| compound | symmetry | method | theoretical gap's slope with the logarithm of the volume [eV] | gap's slope with pressure [meV per GPa] | theoretical least direct gap's slope with the logarithm of the volume [eV] |
|---|---|---|---|---|---|
| iridarsenite (iridium diarsenide) | P2<sub>1</sub>/c, No. 14 | r²SCAN | -1.27 | 7.6 | -3.74 |
| takedaite (tricalcium diborate) | - | r²SCAN | -6.24 | 72.2 | -6.61 |
| Sn<sub>2</sub>Ni<sub>2</sub>NbSc | I-42d, No. 122 | r²SCAN | -0.53 | 4.1 | -0.53 |